Calculated properties

HSE06 gives Ta2W3Co4 in P-3m1 (on the lattice of Ta2W3Mo4) a net magnetic moment μ of 0.93 Bohr magnetons per atom.

r2SCANh gives AuBr3ClFe in #1 a net magnetic moment μ of 0.00 Bohr magnetons per atom.